Simulation summary

At the HSE06 level, near-interfacial V_O defect containing 2 added H atoms, a-HfO2 on a-InGa3Zn2O8 (5.8 Å from interface 1 on the amorphous HfO2 side) (remark: one site in one model; shallow levels aren't counted; the passivant doesn't stay bonded at the defect) shows a stable charge state across the a-InGa3Zn2O8 band gap of 4 e.

According to HSE06, near-interface oxygen vacancy in a-Al2O3/a-InGa3Zn2O8 (mixed Al/Ga coordination (1 Al, 2 Ga), 0.8 Å inside a-InGa3Zn2O8 from interface 2) (remark: one site in one model; shallow levels aren't counted; a lower structure may be missing) has a stable charge state across the a-InGa3Zn2O8 band gap of 2 e.